Within r2SCAN, body-centered cubic vanadium is found to have a lattice parameter along the a axis of 2.986 angstrom, a calculated density of 6.356 g/cc, an average nearest-neighbor distance ⟨dNN⟩ of 2.586 angstrom and an average bond length from V to its 8 closest atoms of 2.586 angstrom. When it is measured, a = 3.03 Å (bcc) and the density is 6100 kg/m³ (at STP). Within mBEEF, Ti3HfCN3 (P4/mmm) is found to have a DOS within ~0.2 eV of EF of 0.373 states/eV per atom. Within r2SCAN, In3GaSb4 (R-3m) is found to have a V/N of 27.0 Å^3/atom. Within LDA, Ba3Y (Cmmm) is found to have a formation enthalpy of 0.15 eV per atom. Within r2SCAN, Zr4Sc2C3 (C2/m) is found to have a lowest zone-center optical phonon frequency (negative if imaginary) of 151.7 cm⁻¹. Within r2SCAN, cubic diamond (carbon) ((110) in-plane biaxial strain of -1.2%) is found to have a lowest zone-center optical phonon frequency (negative if imaginary) of 1332 cm⁻¹, an average lattice thermal conductivity at 300 K of 2619 W m⁻¹ K⁻¹ and an orientation-averaged phonon thermal conductivity at 300 K for isotopically pure material of 3710 W m⁻¹ K⁻¹. Experiment gives unstrained C (diamond, Fd-3m) a thermal conductivity of 2000 W/(m K). Within PBEsol+U, tetragonal CuMn2InS4 (I-42m) is found to have a calculated E_gap of 1.46 eV. orthorhombic MgZnO2 (Cmmm) ((001) in-plane biaxial strain of +1%) was studied in r2SCAN, where its lattice parameter along the a axis equals 7.844 angstrom, its b equals 7.858 angstrom, its lattice constant c equals 3.237 angstrom, its calculated density equals 4.050 g/cc, its average nearest-neighbor distance ⟨dNN⟩ equals 1.950 angstrom and its shortest O–X distance (X in the first shell) equals 1.940 angstrom. Within r2SCAN, CaAuF5 (P-1) (+1% biaxial strain in the (001) plane) is found to have a static εr of 5.6. monoclinic Y2BiSbSe6 (Pm) (with the lattice vectors of Y2BiSbS6) was studied in PBEsol, where its lowest zone-center optical phonon frequency (negative if imaginary) equals 47.71 cm⁻¹. Within r2SCAN, rhombohedral SrBi2SnO6 (R3) (external pressure of 4 GPa) is found to have a V/N of 14.9 Å^3/atom. Within HSE06, zinc-blende beryllium sulphide (F-43m) ((111) in-plane biaxial strain of -0.5%) is found to have a calculated smallest valence-to-conduction band gap at the same k-point of 6.848 eV. monoclinic Na2NiZnO4 (P2/m) (+2.4% strain along the [100] axis, no transverse cell relaxation) was studied in r2SCAN, where its DOS within ~0.2 eV of EF equals 0.240 states/eV per atom, its strain energy equals 4.023 meV atom⁻¹ and its uniaxial stress (tension positive) equals 5.272 GPa. 2H-cuprous aluminate ((10-10) in-plane biaxial strain of +0.8%) was studied in r2SCAN, where its calculated E_gap equals 2.16 eV. Within optB88-vdW, tetragonal PdAuAgCu (P4mm) is found to have a DOS within ~0.2 eV of EF of 0.312 states/eV per atom and a Fermi velocity averaged over the Fermi surface of 8.190 10⁵ m/s. Within PBEsol, La4GaPS2 (P2/m) (on the lattice of Y4GaPS2) is found to have a DOS within ~0.2 eV of EF of 0.396 states/eV per atom.